Computed values

Formula & Symmetry & Functional & Total magnetic moment per atom [μ_B/atom] \\
\hline
hexagonal SnNaSb & P6$_3$mc & optB88-vdW & 0.0 \\
1T-PtSe$_2$ & P$\bar{3}$m1 & r²SCAN+D4 & 0.0 \\
tetragonal Pd$_2$KP$_2$ & P4/mmm & r²SCAN & 0.0 \\
Hf3Ni4Bi4 & P-43m & r²SCAN & 0.0 \\
tetragonal Os$_2$LuSi$_2$ & I4/mmm & r²SCAN & 0.0 \\
cubic SrSb$_2$ & Fd$\bar{3}$m & GGA-PBEsol & 0.0 \\
rhombohedral TaCsB$_6$O$_{12}$ & R$\bar{3}$ & r²SCAN+rVV10 & 0.0 \\
TiSnO4 & P2/c & r²SCAN & 0.0 \\
hexagonal Rb$_2$Se$_2$ & P$\bar{6}$2m & r²SCAN+rVV10 & 0.0 \\
orthorhombic GaZnCuTe$_3$ & C222$_1$ & HSE & 0.0 \\
B2 ScAl & Pm-3m & r²SCAN & 0.0 \\
rhombohedral SnTl$_2$GeI$_6$ & R3 & optB86b-vdW & 0.0 \\
tetragonal Au$_2$BaO$_4$ & I4$_1$/a & r²SCAN & 0.0 \\
tetragonal ZnSb$_2$O$_4$ & P4$_2$/mbc & r²SCAN+rVV10 & 0.0 \\
KGeBrCl2 & Pna21 & r²SCAN+rVV10 & 0.0 \\
tetragonal SnAl$_2$BeAs$_4$ & I$\bar{4}$ & r²SCAN & 0.0 \\